Computed values

Compound, System, Functional, Remark, Increase in Gibbs energy at 25 °C across the pair of points setting the barrier in ωB97M-V [kJ/mol]
the aqueous cleavage of the Si-O bond of SiF3-OGe(OH)3 (a cluster model of SiGe's oxide) by acid hydrolysis with H3O⁺, "3 further explicit waters, etchant at 1 mol/L, associative path", B3LYP-D4/C-PCM, "this method missed its lab check; probably too high, as the hydronium must stay beside the bond", 50.5